When triclinic Ti3Te5 in P-1, triclinic is calculated with DFT-r2SCAN, the density of states within about 0.4 eV of the Fermi level is 0.677 states/eV per atom.

When the (001) surface of Mg4In4Sn in I4/mmm (4.4 Å film) is calculated with PBEsol+D3(BJ) (remark: doubtful: it includes the strain energy of another functional's geometry), the surface energy is 0.93 J/m².

We ran DFT-PBEsol on Bi substituting for Te (6-fold site) in BaCaMnTe3 in Cmcm (1 in 18) (remark: not the ground state) and found that its substitution energy is 1.82 eV.

When the neutral point defect Cu_S (next to 3 Cu and 1 Zr) in a sheet of Cu2ZrS3 (36-site supercell) is calculated with HISS (remark: doubtful), the ionization potential is 4.88 eV.